First-principles data

TeO2 (amorphous), reaction Te-O + NH3 → Te-NH2 + H-O of one molecule with one Te-O bond, one 2.12-Å bond, selected as giving a low product energy, whose attacked Te carries 4 O and whose leaving O carries 2 Te set at 141° to the bond, molecule beside it prior to reaction by r2SCAN+rVV10 (remark: a learned potential made the glass; other bonds change too) => interatomic distance from the attacked Te center to the leaving-group O 2.15 Å, Te–N distance (attacked atom to the molecule's N) 2.48 Å, N(molecule)–H(transferred) distance 1.02 Å, distance of the transferred hydrogen atom from the leaving oxygen atom 2.31 Å
splitting of surface-bound Mo(N(CH3)2)4 into the adsorbates Mo(CH3NCH2)(N(CH3)2)3 and H on the (321) face of molybdenum carrying 5.4 preadsorbed aluminum atoms per nm², in-plane cell area 1.67 nm² by optB88-vdW//rev-vdW-DF2 (remark: the same calculation in rev-vdW-DF2 missed its lab check on clean surfaces' barriers) => activation barrier relative to the adsorbed reactant 0.27 eV, transition-state level on the energy profile, with the gas-phase reactant as zero -2.48 eV